Calculated properties

Formula & Symmetry & Theory & Alloy formation enthalpy from the F-43m parent compounds ZrCo$_5$ and ZrFe$_5$ [meV atom⁻¹] & Poisson's ratio ν$_H$ in the Hill approximation & Longitudinal acoustic velocity (polycrystalline average) [km/s] & Polycrystalline shear wave velocity [km/s] & Elastic Debye temperature θ$_D$ [K] \\
\hline
ZrFe4Co & R3m & PBEsol & -5.207 & 0.305 & 5.857 & 3.105 & 443.9 \\